Calculated properties

At the r²SCAN level, hcp-Ru STGB (11-22)[1-100] with In solute (substitutional at the most compressed Ru site, one solute per 0.95 nm²) (remark: this method missed its lab check) shows a segregation energy from a substitutional site in bulk Ru (negative if bound) of -0.08 eV.